First-principles data

Calculations on MnCoPtNi intermetallic (space group Pmmm, #47) (+0.75% equibiaxial strain in (001)) with HSE06 yield a lowest optical phonon at the zone centre (negative if imaginary) of 143.9 cm⁻¹.
Calculations on lithium hafnium bromide (Li2HfBr6) (space group P-31m, #162) with r2SCAN+D3(BJ) yield a lowest optical phonon at the zone centre (negative if imaginary) of 64.02 cm⁻¹.
Calculations on beryllium zinc selenide (BeZnSe2) (space group I-42d, #122) with r2SCAN yield a lowest optical phonon at the zone centre (negative if imaginary) of 90.43 cm⁻¹, a mean lattice thermal conductivity at 300 K of 16.95 W/(m K), a lattice thermal conductivity across the c axis at 300 K of 17.00 W/(m K), a lattice thermal conductivity along the c axis at 300 K of 16.84 W/(m K) and a mean lattice thermal conductivity at 300 K with a single isotope of each element of 18.15 W/(m K).
Calculations on NaLiHgF6 (space group P312) with HSEsol yield a lowest optical phonon at the zone centre (negative if imaginary) of -823.1 cm⁻¹.
With r2SCAN+D3(BJ), we obtain for NbTe2 (space group R3m) a lowest optical phonon at the zone centre (negative if imaginary) of 100.7 cm⁻¹.
Calculations on Ti3S5Se (space group P3m1) with r2SCAN+D3(BJ) yield a lowest optical phonon at the zone centre (negative if imaginary) of 25.79 cm⁻¹.
Calculations on cubic caesium cadmium chloride (+1.5% equibiaxial strain in (001)) with BLYP yield a lowest optical phonon at the zone centre (negative if imaginary) of 36.65 cm⁻¹.
With r2SCAN, we obtain for ilmenite cadmium metastannate (-0.75% axial strain in the [11-20] direction) a lowest optical phonon at the zone centre (negative if imaginary) of 108.9 cm⁻¹, a mean electronic relative permittivity of 4.319 and a long-wavelength refractive index (mean over directions) of 2.078.
With r2SCAN, we obtain for In3Ga3AlP7 (space group R3m) a lowest optical phonon at the zone centre (negative if imaginary) of 36.06 cm⁻¹.
With r2SCAN, we obtain for Sn6CSi3 (space group R3m) (remark: doubtful: this method may have relaxed the cell to another structure than the given one) a lowest optical phonon at the zone centre (negative if imaginary) of 18.15 cm⁻¹.
Calculations on Cs1 Ga1 In1 O4 Rb1 (space group I-4, #82) (under 3 GPa) with r2SCAN yield a lowest optical phonon at the zone centre (negative if imaginary) of 75.53 cm⁻¹, a mean electronic relative permittivity of 3.362, a long-wavelength refractive index (mean over directions) of 1.834 and a birefringence (extraordinary less ordinary index) of -0.042.
Calculations on InGa2Al3N6 (space group P3m1) with PBEsol yield a lowest optical phonon at the zone centre (negative if imaginary) of 65.55 cm⁻¹, a mean electronic relative permittivity of 5.561 and a long-wavelength refractive index (mean over directions) of 2.358.
With r2SCAN, we obtain for Tl3In2Cl2Br3 (space group Cm) (+1.2% biaxial strain in the (001) plane) a lowest optical phonon at the zone centre (negative if imaginary) of 24.61 cm⁻¹.
Calculations on Mg3Cu2 intermetallic (space group P-3m1, #164) with PBEsol yield a lowest optical phonon at the zone centre (negative if imaginary) of 116.6 cm⁻¹, a resistivity from phonons at 300 K (in the basal plane) of 6.923 μΩ cm, a resistivity from phonons at 300 K (along c) of 6.821 μΩ cm, an electron-phonon coupling constant λ of 0.329 and an electrons' mean free path at 300 K of 13.26 nm.
Calculations on TaB (space group Cmcm) (-0.8% biaxial strain in the (001) plane) with HSEsol yield a lowest optical phonon at the zone centre (negative if imaginary) of 174.2 cm⁻¹.
Calculations on indium bismuth oxide (InBiO2) (space group P6_3/mmc, #194) (-3.6% biaxial (11-20) strain at constant perpendicular cell length) with PBEsol yield a lowest optical phonon at the zone centre (negative if imaginary) of 16.33 cm⁻¹.
With HSE06, we obtain for YScIn2N4 (space group P4mm) (-2% biaxial strain in the (001) plane) a lowest optical phonon at the zone centre (negative if imaginary) of 112.7 cm⁻¹.
With r2SCAN, we obtain for Al3 Bi2 Ga1 P2 (space group R3m, #160) a lowest optical phonon at the zone centre (negative if imaginary) of 31.25 cm⁻¹.
Calculations on 2H-WSe2 (space group P63/mmc) (+2.25% shear strain between [1-100] and [11-20]) with rVV10 yield a lowest optical phonon at the zone centre (negative if imaginary) of 20.55 cm⁻¹.
Calculations on thallium bismuth chloride (TlBiCl6) (space group P312, #149) (fixed InBiCl6 cell) with SevenNet-0+D3(BJ) (machine-learned potential) yield a lowest optical phonon at the zone centre (negative if imaginary) of 30.62 cm⁻¹.
With HSE06, we obtain for indium manganese gallium fluoride (InMnGaF6) (space group P312, #149) (+3% biaxial (0001) strain at constant perpendicular cell length) a lowest optical phonon at the zone centre (negative if imaginary) of 31.45 cm⁻¹.
Calculations on CdZn5S4Se2 (space group P3m1) (+6.75% shear strain between [0001] and [11-20]) with PBEsol yield a lowest optical phonon at the zone centre (negative if imaginary) of 29.95 cm⁻¹.
Calculations on InAl2N3 (space group I-4m2) with r2SCAN yield a lowest optical phonon at the zone centre (negative if imaginary) of 161.0 cm⁻¹, a mean lattice thermal conductivity at 300 K of 98.66 W/(m K), a lattice thermal conductivity across the c axis at 300 K of 121.0 W/(m K) and a mean lattice thermal conductivity at 300 K with a single isotope of each element of 99.33 W/(m K).
With r2SCAN, we obtain for germanium(IV) sulfide (space group Fdd2, #43) (sheared by +4.5% between the [001] and [010] axes) a lowest optical phonon at the zone centre (negative if imaginary) of 34.77 cm⁻¹, a mean electronic relative permittivity of 4.273 and a long-wavelength refractive index (mean over directions) of 2.067. As measured, unstrained GeS2 (orthorhombic, Fdd2) has a refractive index of 2.3 (single crystal, greatest principal value, yellow light).